Computed values

At the DFT (r2SCAN) level, a (10-17)-oriented surface of InGeTe3 [R-3, #148] shows a specific surface energy of 0.13 J m-2. At the r²SCAN with the gap of HSE06, with independent particles level, ordered Mg0.75Zn0.25Te [I-42m, #121] shows a largest principal refractive index in the long-wavelength limit of 2.37 and a Wemple–DiDomenico oscillator energy of 5.5 eV.